Computed values

[MACE-MPA-0 (machine-learned potential)] Ca₂TeSe in P4mm, P4mm atomic arrangement with 50% mixed pairs: energy relative to the P4/nmm order = 6.661 meV/atom